Within r²SCAN+rVV10, the point defect Ru_Rh in cubic ScHfIrRh in F4̄3m (site fraction 1/8) is found to have a ΔE_sub of 0.3 eV. The point defect Cd_Zn in tetragonal W₂Ir₃Zn in P4/mmm (site fraction 1/4) was studied in r²SCAN+SOC (remark: doubtful: it includes the strain energy of another functional's geometry), where its ΔE_sub equals 1.1 eV.